Calculations on CuPtCoTi (space group Pmmm) (cell parameters taken from TiCoPtAl) with PBEsol yield a mean distance to the nearest neighbour of 2.599 Å and a mean distance from the Cu site to its 12 nearest neighbours of 2.678 Å.

Calculations on ordered Sc0.2Ga0.4Al0.4N (space group Cm) with HSE06 (remark: doubtful: it includes the strain energy of another functional's geometry) yield an energy relative to the C2/m order of -1.681 meV/atom.

With r²SCAN, we obtain for a 2D sheet of In6TeSSe4 (uniaxial ΔL/L_0 = +1.6% along the in-plane direction orthogonal to a shortest lattice vector) (remark: doubtful) an ionization potential of 6.05 eV.

Calculations on TaErC2 (space group R-3m) with SevenNet-0 (machine-learned potential) yield a formation energy of -0.63 eV per atom.

Calculations on ordered MoS0.5Se0.5Te (space group P3m1) (+1% (0001) biaxial strain) with PBE0 (remark: doubtful) yield a calculated band gap of 1.03 eV.

Calculations on ice VIII (water) (space group I4_1/amd) (+1% biaxial strain in (001), no Poisson relaxation) with PBE+D3(BJ) (remark: doubtful) yield a shortest distance from O to its first shell of neighbours of 0.990 Å and a longest distance from O to its first shell of neighbours of 0.990 Å.

With PBEsol, we obtain for Ag3CuCo2Sn2 (space group Amm2) (+3% uniaxial strain along [100]) a longest distance from Co to its first shell of neighbours of 2.910 Å and a mean transverse strain of -0.890 %.

Calculations on alpha-AuO2F6 (under uniaxial strain of -3% in the [100] direction, other dimensions fixed) with r2SCAN+D3(BJ) yield a calculated band gap of 0.00 eV.